Computed values

[r2SCAN+rVV10] a-Si85N15 (ρ = 2.402 g/cm³) (remark: a learned potential made the glass): Young modulus = 131 GPa, mean bond length ⟨d⟩ = 2.225 angstrom, formation energy per atom = -0.0247 eV per atom, hydrostatic pressure P = -1.0 GPa
[r2SCAN with HSE06's shift] amorphous Si83N17 at 2.395 g/cm³ (remark: a learned potential made the glass; this method failed a lab check: refractive index): refractive index (633 nm) = 3.914
[DFT-r2SCAN] amorphous 61.8SnO2-14.5Al2O3-17SiO2-6.7Ga2O3 (mol%) (remark: a learned potential made the glass): low-frequency dielectric constant = 11.8
[r2SCAN+rVV10] amorphous 50Al2O3-23.1La2O3-12Y2O3-14.8HfO2 (mol%) (remark: a learned potential made the glass): density = 4.992 g/cm³, Young modulus = 112 GPa, mean coordination of the cations = 5.46, mean bond length ⟨d⟩ = 2.129 angstrom, formation energy per atom = -3.51 eV per atom